Computed values

| crystal | symmetry | system | theory | remark | result |
|---|---|---|---|---|---|
| the first transition state in the aqueous cleavage of the Si-O bond of Si(OSiH3)2(CH3)-OSiH3 (a cluster model of a low-k organosilicate) by water (helped by H2SO4) | - | 3 further explicit waters, etchant at 1 mol/L, its parts already together, associative path; at this point: Si-O forms and 2 H transfers | ωB97M-V/SMD//B3LYP-D4 | - | Si-O Wiberg bond order (bond to the leaving group) 0.43; intrinsic atomic orbital charge on the central Si 1.76 e; intrinsic atomic orbital charge on the leaving O -0.89 e; Si-O Wiberg bond order (forming bond) 0.39 |
| parallel bilayer of WS2 on MoS2 in AbA AbA stacking | - | stacking written from the bottom layer up, anion sites capitalized, lattice mismatch fully accommodated by strain | HSE06-D3(BJ) on r2SCAN+rVV10 geometries | not checked against measurements | electrostatic potential step (vacuum above minus below) 8.3 mV |
| OH-terminated α-cristobalite SiO2(101), 4.9 single SiOH/nm² | - | reaction O-Mo(NtBu)2(NMe2)* → O-Mo(NtBu)(NMe2)(NH)* + Me2C=CH2 (alkene elimination; following O-H* + Mo(NtBu)2(NMe2)2 → O-Mo(NtBu)2(NMe2)* + HNMe2; the grafted Mo is bonded to one O of the surface), 1.63 nm² supercell | r2SCAN+rVV10 | not checked against measurements; a lower path may exist | activation barrier (from an intermediate) 2.20 eV; reverse barrier (from an intermediate) 0.83 eV; overall barrier (largest rise from any state to a later one, desorption included) 2.24 eV |
| Cu2O | Pn-3m | Cl on O's site, in its lowest form at each charge | HSE | not checked against measurements | change in formation energy at a hydrostatic volume change of -1.5% (charge +1, Fermi level at the valence band top) 217 meV; change in formation energy at a hydrostatic volume change of +1.5% (charge +1, Fermi level at the valence band top) -212 meV; change in formation energy at -2% biaxial strain in the (001) plane (charge +1, Fermi level at the valence band top) 134 meV; change in formation energy at +2% biaxial strain in the (001) plane (charge +1, Fermi level at the valence band top) 6 meV; change in formation energy at -1% strain under uniaxial stress along [110] (charge +1, Fermi level at the valence band top) 36 meV; change in formation energy at +1% strain under uniaxial stress along [110] (charge +1, Fermi level at the valence band top) 2 meV |
| β-silicon nitride | No. 176 | Zn on the Si site, charge -1, spin 1/2, about Cs symmetry, nucleus: Si with 4 N at 1.72 to 1.74 Å, 1.74 Å from the atom with the most spin, mean of 2 alike | HSE | the isotropic part lacks core polarization | principal ²⁹Si hyperfine value (smallest in size) 28.3 MHz; principal ²⁹Si hyperfine value (middle in size) 28.5 MHz; principal ²⁹Si hyperfine value (largest in size) 29.4 MHz |
| non-crystalline In–Ga–Zn oxide with [In]:[Ga]:[Zn] = 1:4:1 | - | In atom (bonded to 6 O; 3.81 Å from the defect) at an O vacancy (charge +2; the missing O was bonded to 1 In and 2 Ga; nearest metals Ga at 1.7 Å, Ga at 2.1 Å, In at 2.8 Å, Zn at 3.0 Å and Ga at 3.4 Å) | r²SCAN | not checked against measurements; a learned potential made the glass; without the cell's charged background, about 0.2 eV higher per unit of positive charge; with the core hole its sign may differ | initial-state In 1s binding-energy shift (relative to its element's mean in the defect-free film) -0.37 eV; initial-state In 1s binding-energy shift (relative to the same atom without the defect) -0.09 eV |
| 4H-SiC | P63mc | C on Si's site next to N on C's site, 4H polytype, charge +1, Cs symmetry, local vibrational mode: the 2nd highest of 3 | r²SCAN | may lie within the host's longitudinal optical band | isotope shift of the harmonic wavenumber (¹³C in place of ¹²C at the defect's C) -18.4 cm-1 |
| reaction Al(C2H5)3* → Al(C2H5)2* + C2H5* on Al-terminated θ-CuAl2(001) precovered with 2.2 dmap per nm² | - | 1.83 nm² cell, dmap: 1-dimethylamino-2-propoxide | harmonic transition-state theory on RPBE//rev-vdW-DF2 | the layer rearranges into a higher form than its reference, and a lower one may exist; may be too fast, as any rise to the separated fragments isn't counted | log10 of the reaction probability per collision from the gas (300 °C, if the layer doesn't block it) -19.1 |